Cd3Hg2S5 (Imm2, orthorhombic) was studied in Stillinger-Weber (force field), where its Debye temperature from elastic wave velocities equals 269.8 K.
Within PBEsol+SOC, a neutral chlorine antisite on the copper site in bandylite (H4CuBO4Cl) (supercell size: 44 atoms) is found to have a largest local spin magnetic moment μ_spin of 0.689 μ_B and a maximum absolute site-resolved orbital moment m_orb of 0.122 μ_B.
The (110) surface of TaV5W4 (P4/mmm) (8.7 Å film) was studied in HSE06 hybrid DFT, where its calculated electronic band gap equals 0.00 eV.
Within HSE06 hybrid DFT, a (110) slab of Ca2Ti3O8 (C2/m, monoclinic) (15.7 Å thin film) is found to have an ionization potential (IP) of 7.06 eV.
Within DFT (PBEsol), TaNbPt4 (Cmmm) is found to have a cell volume per atom of 15.9 Å³ per atom.
A nanosheet of SrO4Cl2 (Ccce, orthorhombic) (2 layers thick) was studied in rev-vdW-DF2, where its E_vac − E_CBM equals 2.42 eV.
Within HISS, substitutional palladium on the platinum site (next to 12 Pt) in Ru2Pt3 (R-3m, rhombohedral) (1 of 21 replaced) is found to have a mean density of states in a window of roughly ±0.4 eV centred on EF of 0.772 states/eV per atom.
Within MACE-MPA-0 (machine-learned potential), LaScV2O8 (I-4m2, tetragonal) is found to have a highest phonon frequency at q = 0 for the cell used in the calculation of 887.2 1/cm and an excess enthalpy over a mechanical mixture of I41/amd LaVO4 and I41/amd ScVO4 of 52.54 meV/atom.
Within PET-MAD-S 1.6 (machine-learned potential), a (110) slab of HfZr3Pd2 (P4mm, tetragonal) (4.7 Å thin film) is found to have a specific surface energy of 1.77 J m⁻².
Li3AgCu2P2S8 (C2, monoclinic) was studied in PET-OMat-S+D3(BJ) (machine-learned potential), where its GH equals 19.40 GPa, its Young's modulus E in the Hill approximation equals 52.17 GPa, its highest phonon frequency at q = 0 for the cell used in the calculation equals 530.8 1/cm, its excess enthalpy over a mechanical mixture of Aem2 Ag2CuPS4 and Aem2 Li2CuPS4 equals 2.633 meV/atom, its ν (Hill average) equals 0.344 and its vL (polycrystal) equals 5.014 km/s.
Within MACE-MPA-0 (machine-learned potential), the (111) surface of CaTl3 (Pm-3m) (22.0 Å film) is found to have a specific surface energy of 0.36 J m⁻².
Within r2SCAN meta-GGA, Pt substituting for Au in Ba2Au (I41/amd) (1 in 8) is found to have a mean density of states in a window of roughly ±0.4 eV centred on EF of 0.824 states/eV per atom.
Within HISS, Ti5TaIn4 (P4/mmm) is found to have a calculated electronic band gap of 0.00 eV.
Within DFT (PBEsol), Sr4Cu4Sc3AlN4 (I4mm, tetragonal) is found to have a mean density of states in a window of roughly ±0.4 eV centred on EF of 0.305 states/eV per atom, a GH of 17.40 GPa, a Young's modulus E in the Hill approximation of 48.15 GPa, a highest phonon frequency at q = 0 for the cell used in the calculation of 750.7 1/cm, an excess enthalpy over a mechanical mixture of P4/nmm SrCuAlN and P4/nmm SrCuScN of 1.886 meV/atom and a ν (Hill average) of 0.384.
Within PET-MAD-S 1.6 (machine-learned potential), a (11-20) slab of Li2TlAsI6 (R-3, rhombohedral) (10.8 Å thin film) is found to have a specific surface energy of 0.13 J m⁻².
Within r2SCAN meta-GGA, substitutional cadmium on the gallium site (site 1 of 2) in Ga3AlSb4 (P-4m2, tetragonal) (1 of 12 replaced) is found to have a substitutional energy of 0.71 eV.
Within DFT-LDA, substitutional titanium on the scandium site in ScCu2Si2 (I4/mmm, tetragonal) (1 of 5 replaced) is found to have a mean density of states in a window of roughly ±0.4 eV centred on EF of 0.268 states/eV per atom.
Within DFT-LDA, K2Pb2AsSb (P3m1, trigonal) (remark: doubtful: the gap is so narrow that the bands may be inverted) is found to have a hole effective mass mh* harmonically averaged over directions of 0.368 m_0.
Within r2SCAN meta-GGA, a (100) slab of AgCu2Al4 (I4mm, tetragonal) (4.1 Å thin film) is found to have a calculated electronic band gap of 0.00 eV.
The neutral hydrogen vacancy in tetragonal antiperovskite Li2HOCl (40-atom cell, μi = μi(pure element)) was studied in r2SCAN+D4 (remark: doubtful: it includes the strain energy of another functional's geometry), where its defect formation enthalpy ΔHf equals 2.73 eV.
Within HISS, the (100) surface of ScAgGa (Immm) (4.5 Å film) is found to have a mean density of states in a window of roughly ±0.2 eV centred on EF of 0.548 states/eV per atom.
Within r2SCAN meta-GGA, WTi2S6 (P-31m, trigonal) is found to have a mean density of states in a window of roughly ±0.4 eV centred on EF of 0.445 states/eV per atom, a DOS spin polarization near EF of 5.66 % and a largest local spin magnetic moment μ_spin of 0.707 μ_B.
A neutral copper antisite on the chromium site in Cu2CrSe4 (I-42m, tetragonal) (supercell size: 35 atoms) was studied in r2SCAN meta-GGA, where its calculated largest gap near EF equals 0.293 eV and its calculated highest occupied to lowest unoccupied eigenvalue gap equals 0.000 eV.
Within WC, a (001) slab of NbNi2 (I4/mmm, tetragonal) (15.6 Å thin film) (remark: doubtful: it includes the strain energy of another functional's geometry) is found to have a specific surface energy of 2.65 J m⁻².
CsGaCl3 (P-1, triclinic) was studied in DFT (PBEsol), where its electron band mass equals 0.93 m_0.
Within HISS, the neutral zirconium vacancy in a sheet of ZrTiI4 (supercell size: 36 atoms) is found to have an E_vac − E_CBM of 3.70 eV.
Neutral argon at an interstitial site in gallium(III) antimonide (GaSb) (supercell size: 32 atoms, chemical potential limit: Sb-rich) was studied in DFT (PBEsol), where its defect formation enthalpy ΔHf equals 2.89 eV.
Substitutional zirconium on the yttrium site in YScPt (P31m, trigonal) (1 of 9 replaced) was studied in DFT (PBEsol), where its mean density of states in a window of roughly ±0.4 eV centred on EF equals 0.961 states/eV per atom.
Within r2SCAN meta-GGA, YScAu2Ge2 (P3m1, trigonal) is found to have an a of 4.374 Å, a c-axis lattice parameter of 7.157 Å, a density ρ of 9.425 g/cm3, an avg. NN distance rNN of 2.704 Å and a minimum interatomic distance of 2.587 Å.
Within r2SCAN meta-GGA, a (110) slab of CoV (Pm-3m, cubic) (6.1 Å thin film) (remark: doubtful) is found to have a mean density of states in a window of roughly ±0.2 eV centred on EF of 0.928 states/eV per atom, a DOS spin polarization near EF of -19.51 % and a largest local spin magnetic moment μ_spin of 1.719 μ_B.
A neutral Zn vacancy (next to 8 Hf, 2 Mn and 4 Zn) in Hf6MnZn5 (Immm) (24-atom cell, from the pure elements) was studied in r2SCAN meta-GGA, where its defect formation enthalpy ΔHf equals 1.90 eV.
A (001) slab of CuMnBiSe3 (P21/m, monoclinic) (16.5 Å thin film) was studied in HSE06 hybrid DFT (remark: not the ground state), where its largest local spin magnetic moment μ_spin equals 4.585 μ_B.